According to r2SCAN with hybrid band edges, amorphous Si0.9Sc0.1O1.95 on monolayer WS2 (remark: a learned potential made the glass; this method failed its lab check) has an electron barrier of 2.662 eV and a hole barrier of 4.376 eV. According to r2SCAN+rVV10 with HSE06 band edges, ML WSSe (S side down)/Al (100) (remark: this method failed a lab check: a barrier's change between two contacts, against spectra) has an electron barrier of 0.501 eV and a hole barrier of 1.429 eV.